| crystal | case | theory | remark | result |
|---|---|---|---|---|
| NH₃-promoted Si–N hydrolysis of the silicon nitride model cluster Si(NH₂)(OH)₂-NHSiH₃ in water | explicit solvation by 3 further H2O, 1 mol dm⁻³ etchant, by an associative mechanism | r²SCAN-D4/SMD//B3LYP-D4 | this method missed its lab check | free energy of the H-transfer transition state TS4 relative to the isolated reactants at 25 °C 18.9 kJ mol⁻¹; Gibbs free energy of the fourth intermediate (adduct) relative to the separated reactants at 25 °C 9.5 kJ mol⁻¹; G_rel of the product complex (25 °C, reference: infinitely separated reactants) -20.9 kJ mol⁻¹ |
| aqueous cleavage of the Si-Sb bond of SiF3-SbH2 (a cluster model of antimony-doped silicon) by F⁻ | explicit solvation by 3 further H2O, 1 mol dm⁻³ etchant, by an associative mechanism | ωB97M-V/C-PCM//B3LYP-D4 | this method missed its lab check | free energy of the H-transfer transition state TS4 relative to the isolated reactants at 25 °C -27.6 kJ mol⁻¹; G_rel of the product complex (25 °C, reference: infinitely separated reactants) -113.1 kJ mol⁻¹ |